Crystal  Symmetry  System  Theory  Remark  Result
low-density non-crystalline InGaZnO₄ (mass density 4.75 g/cm³)  -  O atom (bonded to 1 In, 1 Ga and 1 Zn; 3.84 Å from the defect) at an O vacancy holding one H (charge -1; as H on metal; the missing O was bonded to 2 In, 1 Ga and 1 Zn; nearest metals In at 1.7 Å, Ga at 2.0 Å, In at 2.4 Å, Zn at 2.7 Å and Zn at 3.4 Å)  DFT (r2SCAN)  not checked against measurements; a learned potential made the glass; it may ionize in a larger cell; metals trap two of the electrons, and in HSE06 such forms are almost never as stable as charge +1; without the cell's charged background, about 0.2 eV higher per unit of positive charge; with the core hole its sign may differ  initial-state O 1s binding energy relative to the average for oxygen in the defect-free film -0.01 eV; change in the atom's initial-state O 1s binding energy on introducing the defect -0.46 eV
a-In–Ga–Zn–O with cation ratio In:Ga:Zn = 1:3:2  -  O atom (neighbours Zn at 1.98 Å (which has 5 O), In at 2.05 Å (5 O), In at 2.14 Å (6 O), In at 2.21 Å (6 O)), undefected host, quenched structure no. 6, broadening width 1 eV, energies corrected to reproduce the experimental peak in ZnO  LAK with a full core hole on r²SCAN geometries  not checked against measurements; a learned potential made the glass  peak absorption cross section at the oxygen K edge (1st peak out of 3) 1.01 Mb; cross section at the 2nd of 3 maxima in the O K-edge NEXAFS 0.68 Mb; O K-edge absorption cross section at the 3rd of 3 peaks 0.80 Mb
amorphous In-Zn-O with In:Zn = 1:2  -  O atom (of a hydroxyl; neighbours Zn at 2.07 Å (which has 5 O), Zn at 2.13 Å (4 O), In at 2.36 Å (6 O); H at 0.968 Å; 0.97 Å from the defect) at interstitial H (charge +1; as a hydroxyl; nearest metals Zn at 2.5 Å, Zn at 2.5 Å, Zn at 2.7 Å, Zn at 2.7 Å and In at 2.8 Å)  LAK ΔSCF on r²SCAN geometries  a learned potential made the glass; without the cell's charged background, about 0.2 eV higher per unit of positive charge  O 1s core-level binding energy shift relative to the O average in the defect-free film 1.60 eV
the aqueous equilibrium [Cd(C6H6O7)(H2O)3] + 2 H2O ⇌ [Cd(C6H5O7)(H2O)5]⁻ + H⁺  -  ligand, in any protonation state: citrate  PBE0-D3(BJ)/SMD//B3LYP-D4 with 12 explicit outer waters  the same calculation in ωB97M-V/SMD missed its lab check; the method's mean absolute error on like measurements is 2.2 log units  pK_a at 25 °C 4.6
Pd substituting for Al at the (211) twin boundary in θ-CuAl2  -  substituting on the most compressed Al site, one solute atom per 0.74 nm²  DFT (r2SCAN)  not checked against measurements  ΔE_seg from a substitutional site in bulk CuAl₂ (negative = attractive) -0.59 eV
BCl₃(ads) on a-Ta₂O₅, OH site density 4.7 /nm²  -  undissociated, 0.79 molecules/nm²  r²SCAN+rVV10 in VASP  not checked against measurements; one small patch, and a learned potential made the glass; the surface is metastable, as it has a lower form  adsorption energy (negative if bound) -1.64 eV
interstitial H near the SiO₂/Si(111) interface  -  d = 2.0 Å from interface 1 into the a-SiO₂, q = +1: bonded to 1 O, q = -1: bonded to 1 Si, Fermi level at the valence-band maximum of Si, relative to H₂ molecules  DFT (r2SCAN)  one site in one model; not checked against measurements  defect formation energy in charge state +1 0.91 eV
amorphous In-Ga-O with In:Ga = 2:1  -  In atom (bonded to 6 O; to 5 O without the defect; 2.82 Å from the defect) at an O vacancy (charge 0; the missing O was bonded to 2 In and 2 Ga; nearest metals Ga at 1.6 Å, Ga at 1.7 Å, In at 2.6 Å, In at 2.8 Å and Ga at 3.4 Å)  DFT (r2SCAN)  not checked against measurements; a learned potential made the glass; includes a lasting rearrangement of the glass; with the core hole its sign may differ  initial-state In 1s binding energy relative to the average for indium in the defect-free film 0.61 eV; change in the atom's initial-state In 1s binding energy on introducing the defect 0.10 eV
antiferrodistortive strontium titanium oxide  -  Ru incorporated on the Ti sublattice, charge +1, spin 3/2, about C1 symmetry, nucleus: Ru with 6 O at 1.90 to 1.96 Å, part of the defect and with the most spin  DD-PBE0 on HSE06 geometries  not checked against measurements; some of the distortion may be the host's own  e²Qq/h for ¹⁰¹Ru -4.97 MHz
interstitial-type O defect near the boundary of non-crystalline HfO₂ on non-crystalline InGaZnO₄  -  1.1 Å into the amorphous HfO2 from interface 2, bonded to 1 Hf + 1 O + 1 Zn at charge +2, bonded to 3 Hf at charge -2  hybrid DFT (HSE06)  one site in one model; this method missed its lab check; includes rebonding  configuration-coordinate difference ΔQ between the 0 and -2 charge states 11.3 amu^½ Å
Si(100)-(2×1), with one OH and one H on each dimer, and every OH on the same side of the row  -  intact adsorbed NEt3, coverage 0.85 per nm²  r²SCAN on r²SCAN+rVV10 geometries  the surface is metastable, as it has a lower form  ΔE_vac relative to the adsorbate-free surface -0.52 eV
α-aluminium oxide  -  complex of Mg incorporated on the Al sublattice and N incorporated on the O sublattice, charge +1, spin 1/2, about C1 symmetry, nucleus: Al with 5 O at 1.86 to 1.96 Å and 1 N at 2.06 Å, 2.06 Å from the atom with the most spin  hybrid DFT (HSE06)  -  aluminum-27 nuclear quadrupole coupling eQV_zz/h 4.29 MHz; nuclear quadrupole coupling asymmetry η 0.52; integrated spin magnetization in the atom's Voronoi volume -0.002 electrons; site-projected net spin of s character (PAW sphere) -0.002 electrons; PAW-sphere p spin population of the atom -0.002 electrons; integrated d spin density inside the atomic PAW sphere 0.001 electrons
amorphous Ga-Zn-O with Ga:Zn = 1:2  -  O atom (bonded to 1 Ga and 3 Zn; 3.20 Å from the defect) at interstitial H (charge -1; as H on metal; nearest metals Zn at 1.6 Å, Zn at 1.7 Å, Ga at 2.7 Å, Zn at 3.0 Å and Ga at 3.5 Å)  HSE06 on r²SCAN geometries  such values missed their lab check; a learned potential made the glass; usually not the lowest form at this charge; includes a lasting rearrangement of the glass  nuclear quadrupole coupling constant C_Q of ¹⁷O 2.79 MHz
an O vacancy near the interface of amorphous La2O3 on amorphous HfO2  -  0.4 Å into the amorphous HfO2 from interface 2, at a site bonded to 3 Hf + 1 La  hybrid DFT (HSE06)  one site in one model; the glass itself may hold the carrier; not converged with the cell's size; this method missed its lab check  (-1/-2) charge transition level above the a-La₂O₃ VBM 4.28 eV; EC − Et (-1/-2, a-La₂O₃) 0.45 eV; (-1/-2) charge transition level above the a-HfO₂ VBM 5.02 eV; EC − Et (-1/-2, a-HfO₂) 0.53 eV
Al3 Cu2  P3̄m1  freestanding 2.99 nm (0001) film, 30 atomic layers, Al termination top and bottom, bulk-truncated d12(Al–Cu) = 0.95 Å  RPBE on rescaled r²SCAN geometries  run without spin, though it may be magnetic  N(EF) 0.361 states/(eV atom)
Mg substituting for Si at the coincidence interface of Si-terminated CoSi2(111) with N-terminated WC-type TaN(0001)  -  one solute atom per 0.86 nm², matched at 7:12 surface cells, rotated by 10.9°, TaN strained by -2.2% and -2.2%  DFT (r2SCAN)  not checked against measurements; an idealized interface, with no sites tried inside the TaN; a lower structure may exist; the clean interface may be only metastable; the conductor would break within itself first; the fracture surfaces are metastable  ΔE_seg (substitutional site in bulk CoSi₂ → TaN fracture surface, < 0 if bound) -2.63 eV
La₂Si₂O₇ in the amorphous state  -  reaction La-O + H2 → La-H + H-O of one molecule with one La-O bond, for a single typical 2.53 Å bond, target La 8-fold coordinated by O, leaving O 4-fold by La at 93°, 103° and 111° to the bond  r²SCAN+rVV10  barely checked against measurements; a learned potential made the glass; other bonds change too; probably about 0.2 eV too low, to judge by coupled cluster on molecules; the search is unsure in glasses with a metal  reaction barrier measured from the molecule's most stable state beside the bond 1.56 eV
dimerized Ge(100)-(2×1) slab with one Ge–OH and one Ge–H bond per dimer (all Ge–OH on the same side of the row)  -  band of the C-C stretch of CH3 bonded to C (mixed with the N-C stretch of CH3 bonded to N; the highest in wavenumber of 3 such; one mode per cell) at the reacting site after the step O-H* + Hf(NEtMe)4 → O-Hf(NEtMe)3* + HNEtMe, 1.3 nm² surface cell  rev-vdW-DF2  the product may have lower forms  wave number (harmonic) 1019 cm⁻¹
hydroxylated wurtzite ZnO(0001), with 5.6 bridging OH per nm²  -  C atom (bonded to O and Mo, and to O of the surface) of intact adsorbed Mo(CO)6, coverage 0.92 per nm²  r²SCAN ΔSCF on r²SCAN+rVV10 geometries  its lab check passed, but had no case like this; the slab has an unscreened polarization field; the slab's own field lowers the top's lines by roughly 0.2 eV against the substrate's; a bond of the surface opens; less sure, as electrons probably drifted into a level that the hole pulls down  EB(C 1s) (adsorbate-free surface E_vac = 0, calibrated to one experimental line) 289.71 eV
amorphous In-Ga-Zn oxide (In:Ga:Zn = 5:1:3)  -  Zn atom (bonded to 3 O and 1 H; to 4 O without the defect; 1.97 Å from the defect) at an O vacancy holding two H (charge +2; as one H on metal and a hydroxyl; the missing O was bonded to 2 In and 2 Zn; nearest metals In at 1.9 Å, Zn at 2.1 Å, Zn at 2.2 Å, In at 2.6 Å and Zn at 3.7 Å)  LAK on r²SCAN geometries  such values missed their lab check; a learned potential made the glass  QCC C_Q for Zn-67 30.7 MHz
rutile (titania)  -  Pd incorporated on the Ti sublattice, spin state with total moment 0 μB for defect charge 0 and 1 μB for defect charge -1  DD-r²SCAN  depends on the cell's size; the host also self-traps holes; such barriers missed their lab check, and real ones can be far lower  classical barrier to hole trapping by the defect in charge state -1, from configuration-coordinate curves 0.23 eV; activation barrier for capture of a hole at charge -1, Marcus model 0.24 eV
pristine copper (111) substrate  -  Sn atom (bonded to 4 O, and to Cu of the surface) of intact adsorbed Sn(OMe)4, coverage 1.14 × 10¹⁴ cm⁻²  r²SCAN on r²SCAN+rVV10 geometries  partly dissociated, with a bond stretched by over 18%  Bader effective charge of tin in the ground state 1.71 e; Bader charge on Sn in the core-hole state, including the charge of the hole 1.88 e; screening electrons gained by the adsorbate with the core hole (Bader count, which overstates charge transfer) 0.77
pristine (111) facet of Al  -  ordered monolayer of the carboxylic acid C9H18O2 (R-COOH → RCOO* + ½ H2, R = octyl), packing density 4.84 molecules/nm², 1 per supercell  optB88-vdW on rev-vdW-DF2 geometries  this kind of calculation missed its lab check; such changes were mostly too negative; noisy by about 0.05 eV; a thicker slab binds a little more weakly  coating-induced work function change -1.86 eV
amorphous In-Zn oxide (In:Zn = 2:1)  -  Zn atom (bonded to 4 O; 3.93 Å from the defect) at an O vacancy holding two H (charge +2; as one H on metal and a hydroxyl; the missing O was bonded to 1 In and 2 Zn; nearest metals Zn at 1.7 Å, In at 2.1 Å, Zn at 2.5 Å, In at 3.4 Å and In at 3.5 Å)  DFT (r2SCAN)  such values missed their lab check; a learned potential made the glass; the sign means little, as η is near 1  QCC C_Q for Zn-67 -12.3 MHz; asymmetry parameter of the nuclear quadrupole interaction 0.95